Simulation summary

We ran SevenNet-0 (machine-learned potential) on GdScO2 (R-3m) (at 12 GPa) (remark: without LO-TO splitting) and found that its highest phonon wavenumber at q = 0 (without LO–TO splitting) is 675 1/cm.

When ordered Zr0.5Ti0.5SeTe (P3m1, no. 156) (+1% [11-20] uniaxial strain) is calculated with HSE06+D3(BJ), the calculated band gap E_g is 0.00 eV.